Computed values

Zr4Sn2CN (#164) / DFT (PBEsol) / incompressibility: 146 GPa